First-principles data

* rutile GeO<sub>2</sub>, interstitial Fe atom (Fe<sub>i</sub>): DD-RSH-CAM distance from the Fe atom to its nearest neighbour, O (charge +3) 1.83 Å, distance from the Fe atom to its nearest neighbour, O (charge +1) 1.84 Å